Computed values

1. NiPt2CoFe2 in P4mm, no. 99: PBEsol S-wave velocity of the polycrystalline material 2.834 km/s, Debye characteristic temperature from elastic data 405.9 K
2. SnInAg2Ba in I-4m2, no. 119: r2SCAN DOS near E_F (about ±0.2 eV) 0.504 states/eV per atom, isotropically averaged Drude plasma energy 5.282 eV, in-plane Drude plasma frequency 5.917 eV, free-carrier plasma energy in the c direction 3.695 eV, ⟨ρλ⟩ (orientational average) 13.77 10⁻¹⁶ Ω m², basal-plane resistivity scaling figure of merit (ρ_0λ) 11.12 10⁻¹⁶ Ω m²
3. Y3RhGa3Si2 in P-62m: optB88-vdW mean atomic volume 19.2 Å³/atom
4. Zn2SeTe in I-42d, no. 122: HSE06 calculated bandgap energy 2.21 eV [experiment: ZnSe0.5Te0.5 (alloy, F-43m): band gap 2.12 eV]
5. ZnMg3S4 in P-43m, no. 215: HLE16 mean clamped-ion dielectric constant 3.496, long-wavelength refractive index n_∞ averaged over polarisation directions 1.870, n_e − n_o 0.000
6. GaAsSSe3 in P1: PET-OMat-S+D3(BJ) (machine-learned potential) (remark: without LO-TO splitting) highest phonon wavenumber at q = 0 (without LO–TO splitting) 363 cm⁻¹
7. GaAg8 in I4/mmm, no. 139: SevenNet-l3i5 (machine-learned potential) mean atomic volume 17.9 Å³/atom
8. AlMoB4 in P6/mmm, no. 191: LDA DOS near E_F (about ±0.2 eV) 0.371 states/eV per atom
9. Ir4N in Pm-3m: PBEsol (remark: without LO-TO splitting) highest phonon wavenumber at q = 0 (without LO–TO splitting) 232 cm⁻¹
10. alpha-mercuric sulfide, +1.5% strain along the [0001] axis, no transverse cell relaxation: SCAN+rVV10 energy relative to the unstrained structure 0.889 meV atom⁻¹, σ_uniaxial (tensile > 0) 0.932 GPa
11. AgSr2Br5 in C2/c: PET-OMat-S (machine-learned potential) (remark: without LO-TO splitting) highest phonon wavenumber at q = 0 (without LO–TO splitting) 136 cm⁻¹
12. Ti2Mn2Ru in R-3m: SCAN+rVV10 (remark: doubtful) total magnetic moment per atom 0.85 μB/atom